Simulation summary

crystal; space group; functional; result
α-spodumene (AlLiSi2O6); -; r2SCAN; energy separation between the two highest valence bands 0.12 eV
La12Co5Sn; Immm; r2SCAN; "nearest-neighbour La–Co distance 2.51 Å; nearest-neighbour La–Sn distance 3.54 Å"
Sr4N2HI; R-3m; r2SCAN; "electron density-of-states effective mass 2.1 m0; effective density of states at the conduction band edge at 300 K 7.4e+19 cm^-3; energy separation to the next conduction band 0.14 eV; effective mass of holes 15 m0; hole density-of-states effective mass 29 m0; effective density of states for holes at T = 300 K 3.9e+21 cm^-3"
tetragonal Nb4CaO6; P4/mmm; r2SCAN; "dip position in the reflection spectrum 460 nm; reflectance at the dip 30 %"
tetragonal In2VTi; P4/mmm; r2SCAN; "logarithmic derivative of the magnetic moment with respect to volume 1.28; bulk modulus under hydrostatic loading 91.6 GPa"
monoclinic Ga2AgSc2; C2/m; r2SCAN; worst-axis ρ0λ 36.9 ×10⁻¹⁶ Ω m²
orthorhombic Cu3SrO4; Cmmm; r2SCAN; "a-axis hole effective mass 0.59 m0; mh* along b 0.86 m0"
Sr2CuAgAs2; P-6m2; r2SCAN; "electron eff. mass (ab plane) 0.043 m0; c-axis electron effective mass 0.37 m0"
monoclinic GdSrLiSe3; C2/m; r2SCAN+rVV10; CBM effective mass 0.42 m0
tetragonal CoK5O2S; P4/mmm; r2SCAN+rVV10; formation energy from the elements -1.25 eV per atom
tetragonal RhWTa2; P4/mmm; r2SCAN; "main component Vzz of the EFG tensor at Rh -7.92 ×10²¹ V/m²; EFG asymmetry (Rh) 0.00"
orthorhombic Zr3Hf6N; Cmc21; r2SCAN; "elastic stiffness C44 68.3 GPa; elastic stiffness C55 67.0 GPa; elastic stiffness C66 66.0 GPa"
RaBe3O4; P-62c; r2SCAN; "hull distance 10 meV atom⁻¹; cohesive energy of the solid 5.88 eV per atom; crystal density 5.87 g/cm³; spin-orbit-corrected formation energy per atom -2.856 eV per atom"
triclinic Al2ZnSeS3; P1; r2SCAN; computed energy band gap 3.34 eV
tetragonal AuTiSc2N; P4/mmm; r2SCAN; "real part of the dielectric constant at a wavelength of 633 nm 9.0; ε″(633 nm) 21"
RuCd2H6; Fm-3m; r2SCAN; "average QTAIM atomic volume of Ru 14.6 Å3; average QTAIM atomic volume of Cd 15.6 Å3; average QTAIM atomic volume of H 5.9 Å3"